Simulation summary

crystal, space group, case, theory, remark, theoretical E_g (direct) [eV]
Mg2ZnO3, I4/mmm, -1.2% uniaxial deformation along [110], evGW0@PBEsol, "doubtful: differences from other cells or methods may come from unequal k-meshes, smearings or other settings", 5.692